Simulation summary

Crystal & Theory & Remark & Result \\
\hline
film of zinc germanium arsenide (110) on InGaP2(100) [zincblende (110)] & r2SCAN+rVV10 & - & interfacial work of separation 1.76 J/m2; shortest cross-interface distance d_min 2.32 angstrom; interfacial dipole -0.11 eV \\
film of Bi2Al4O9(010) on tin dioxide (100) & r2SCAN+rVV10 & - & interfacial work of separation 0.58 J/m2; shortest film–substrate distance 2.19 angstrom; interfacial dipole -1.47 eV \\
film of gallium phosphide (110) on zinc silicon arsenide (110) & r2SCAN+rVV10 & - & interfacial work of separation 1.93 J/m2; shortest cross-interface distance d_min 2.28 angstrom; interfacial dipole 0.03 eV \\
scandium trialuminide (111) bonded to C-terminated tungsten carbide (0001) & r2SCAN+rVV10 & this method failed its lab check & interfacial work of separation 6.58 J/m2; work of adhesion (lesser of the work of separation and twice the metal surface energy) 3.00 J/m2; contact angle 0 deg \\
film of Bi3Se4(0001) on lanthanum hafnate (110) & r2SCAN+rVV10 & this method failed a lab check: work of separation & interfacial work of separation 0.28 J/m2 \\
Fm-3m ZrB12(100) on Pca21 ZrO2(100) & r2SCAN+rVV10 & this method failed a lab check: work of separation & interfacial work of separation 2.45 J/m2 \\
film of PbTi3O7(100) on copper gallium diselenide (110) & r2SCAN+rVV10 & - & interfacial work of separation 0.77 J/m2; shortest film–substrate distance 1.83 angstrom; interfacial dipole -0.61 eV \\
film of strontium(0001) on PdCoO2(0001) & r2SCAN+rVV10 & - & interfacial work of separation 4.73 J/m2; shortest film–substrate distance 2.22 angstrom; contact potential -5.10 eV \\